Simulation summary

CSnTi3 (Pm-3m) was studied in r2SCAN, where its total magnetic moment per atom equals 0.0 Bohr magnetons per atom.